| Crystal | Space group | Case | Theory | Remark | Griffith work of fracture after relaxation (both fracture surfaces together) [J m⁻²] |
|---|---|---|---|---|---|
| iridium | #225 | cleavage fracture along a (111) sheet of H_i defects, H coverage of the plane 31.27 atoms nm⁻² or 2 per primitive 1×1 cell, no net cell charge, cleavage through a 2.22 Å interlayer gap | PBEsol on rescaled r2SCAN geometries | not checked against measurements; the guests by themselves already part the crystal | -0.187 |